Calculated properties

gas-phase reaction CoCp(CO)2 + Si(OH)4 → Co(OSi(OH)3)(CO)2 + CpH, second reactant: a molecular model of a silanol, in a model with no Si-H; surface modeled: silica by r2SCAN-D4//ωB97X-D3(BJ) (remark: not checked against measurements; the new group bends back onto the metal, which a surface may not allow) => heat of reaction ΔH at 298 K 134.0 kJ/mol
otherwise H-terminated Si(110), reaction BCl3(g) → BCl2* + Cl* (dissociative adsorption) at two top atoms that surface each other across a trough (bare Si and bare Si), periodic surface cell, 1.25 nm² by HSE06-D3(BJ)//r2SCAN+rVV10 (remark: not checked against measurements) => reaction energy from separated reactants to product -2.46 eV